Calculated properties

Task: estimate the r2SCAN+SOC result for SnGeSi6 [Cm, No. 8].
Answer: E_f 0.08 eV/atom

Task: estimate the HSE06+BSE result for beta-SiC (+1.5% (111) biaxial strain).
Answer: refractive index n at 589 nm with electron-hole interaction 2.779
As measured, unstrained SiC (β, F-43m) has a refractive index of 2.63 (at 589 nm).

Task: estimate the PET-OMat-S (machine-learned potential) result for Ge4SSeTe2 [R3m] (-1.5% biaxial strain in the (0001) plane, other dimensions held) (remark: without LO-TO splitting).
Answer: highest phonon wavenumber at q = 0 (without LO–TO splitting) 239 cm-1

Q: What does r2SCAN meta-GGA give for Al3Au2Sr [P6/mmm, No. 191]?
A: The E_f is -0.59 eV/atom.

Q: What does HSE06 hybrid DFT give for CaTi2N3 [Immm] (remark: without LO-TO splitting)?
A: The highest phonon wavenumber at q = 0 (without LO–TO splitting) is 682 cm-1.

Task: estimate the GGA-PBEsol result for Ni2CoGe3 [P4/mmm, No. 123].
Answer: lowest Γ-point phonon frequency excluding acoustic modes (imaginary reported as negative) 66.67 cm-1

Q: What does r2SCAN meta-GGA give for HgZnTeSe [Cm, No. 8] (remark: without LO-TO splitting)?
A: The highest phonon wavenumber at q = 0 (without LO–TO splitting) is 203 cm-1.

Q: What does optB86b-vdW give for In2AlIr3Ru3Zr3 [Imm2, No. 44] (remark: doubtful: it includes the strain energy of another functional's geometry)?
A: The E_f is -0.67 eV/atom.

Task: estimate the AM05 result for InAlPSb [P2221].
Answer: calculated E_gap 0.33 eV

Task: estimate the BLYP result for WTi3O8 [Immm, No. 71].
Answer: N(E) within ~0.4 eV of E_F 0.557 states/eV per atom, spin polarization near the Fermi level 13.85 % and maximum local spin moment 0.351 Bohr magnetons

Q: What does HSE06 hybrid DFT give for Zn2BaSi2 [P-3m1, No. 164] (remark: doubtful: it includes the strain energy of another functional's geometry)?
A: The E_f is 0.00 eV/atom.

Q: What does GGA-PBEsol give for Ca2SrO3 [P-3m1, No. 164]?
A: The orientationally averaged refractive index in the long-wavelength limit is 1.971 and the n_e − n_o is 0.002.

Task: estimate the HISS result for GaRu2Y2 [Immm, No. 71] (remark: without LO-TO splitting).
Answer: highest phonon wavenumber at q = 0 (without LO–TO splitting) 220 cm-1

Task: estimate the GGA-PBEsol result for YScN2 [P2/m, No. 10].
Answer: bulk modulus K 186 GPa

Q: What does PET-MAD-S 1.6 (machine-learned potential) give for ZnAg2SiO4 [Pc, No. 7] (-1.5% (001) biaxial strain) (remark: without LO-TO splitting)?
A: The highest phonon wavenumber at q = 0 (without LO–TO splitting) is 912 cm-1.

Q: What does PET-OMat-S (machine-learned potential) give for ceria (CeO2) [Fm-3m] (-2.4% biaxial strain in the (001) plane, other dimensions held)?
A: The energy difference ΔE with respect to the unstrained lattice is 22.06 meV atom⁻¹ and the average of the two in-plane principal stresses (tension taken as positive) is -11.39 GPa.